Computed values

At the PBEsol, with the gap widened to HSE06's level, tetragonal HgK₂O₂ (I4/mmm, tetragonal) (carriers: holes) shows an electronic permittivity with the gap widened to HSE06's of 2.9 and a static permittivity with the gap widened to HSE06's of 6.2. At the PBEsol, with the gap widened to HSE06's level, rock-salt CaO (Fm-3m) (carriers: holes) shows an electronic permittivity with the gap widened to HSE06's of 3.4 and a static permittivity with the gap widened to HSE06's of 16.5. According to PBEsol, with the gap widened to HSE06's, α-MgH2 (P42/mnm) (carriers: holes) has an electronic permittivity with the gap widened to HSE06's of 3.7 and a static permittivity with the gap widened to HSE06's of 10.2. At the PBEsol, with the gap widened to HSE06's level, 2H-lead(II) iodide (carriers: electrons) shows an electronic permittivity with the gap widened to HSE06's of 5.6 and a static permittivity with the gap widened to HSE06's of 18.5.